First-principles data

rhombohedral HgSn₂As₂ (R-3m)
functional: r2SCAN+rVV10
intensity reflection coefficient at 450 nm: 68 %
intensity reflection coefficient at 550 nm: 62 %
intensity reflection coefficient at 633 nm: 50 %
intensity reflection coefficient at 650 nm: 48 %

orthorhombic EuNiIn₂ (Cmcm)
functional: r²SCAN
intensity reflection coefficient at 450 nm: 50 %
intensity reflection coefficient at 550 nm: 50 %
intensity reflection coefficient at 633 nm: 49 %
intensity reflection coefficient at 650 nm: 49 %

Sc2Pd3Ga (P-3m1)
functional: r²SCAN
intensity reflection coefficient at 450 nm: 30 %
intensity reflection coefficient at 550 nm: 35 %
intensity reflection coefficient at 633 nm: 58 %
intensity reflection coefficient at 650 nm: 61 %

monoclinic Ni₄Cu₂Si₇ (C2/m)
functional: r²SCAN
intensity reflection coefficient at 450 nm: 50 %
intensity reflection coefficient at 550 nm: 50 %
intensity reflection coefficient at 633 nm: 47 %
intensity reflection coefficient at 650 nm: 47 %

Ca2Rh2Sn3 (C2/m)
functional: r²SCAN
intensity reflection coefficient at 450 nm: 44 %
intensity reflection coefficient at 550 nm: 46 %
intensity reflection coefficient at 633 nm: 46 %
intensity reflection coefficient at 650 nm: 46 %

orthorhombic NiRh₃As₂ (Ibam)
functional: r²SCAN
intensity reflection coefficient at 450 nm: 49 %
intensity reflection coefficient at 550 nm: 49 %
intensity reflection coefficient at 633 nm: 51 %
intensity reflection coefficient at 650 nm: 52 %

monoclinic ScCu₃Ge₂ (C2/m)
functional: r²SCAN
intensity reflection coefficient at 450 nm: 52 %
intensity reflection coefficient at 550 nm: 52 %
intensity reflection coefficient at 633 nm: 56 %
intensity reflection coefficient at 650 nm: 57 %

orthorhombic Y₂CuGaGe₂ (Pmm2)
functional: r²SCAN
intensity reflection coefficient at 450 nm: 43 %
intensity reflection coefficient at 550 nm: 48 %
intensity reflection coefficient at 633 nm: 53 %
intensity reflection coefficient at 650 nm: 54 %

Sc3Zn4Ga4 (Immm)
functional: r²SCAN
intensity reflection coefficient at 450 nm: 52 %
intensity reflection coefficient at 550 nm: 51 %
intensity reflection coefficient at 633 nm: 54 %
intensity reflection coefficient at 650 nm: 54 %

RbTcCl6 (R-3m)
functional: r2SCAN+rVV10
intensity reflection coefficient at 450 nm: 18 %
intensity reflection coefficient at 550 nm: 21 %
intensity reflection coefficient at 633 nm: 19 %
intensity reflection coefficient at 650 nm: 18 %

tetragonal ZrCu₄Zn₈ (I4/mmm)
functional: r²SCAN
intensity reflection coefficient at 450 nm: 50 %
intensity reflection coefficient at 550 nm: 55 %
intensity reflection coefficient at 633 nm: 65 %
intensity reflection coefficient at 650 nm: 67 %

trigonal Sn₄SbTe₇ (P-3m1)
functional: r2SCAN+rVV10
intensity reflection coefficient at 450 nm: 57 %
intensity reflection coefficient at 550 nm: 57 %
intensity reflection coefficient at 633 nm: 58 %
intensity reflection coefficient at 650 nm: 58 %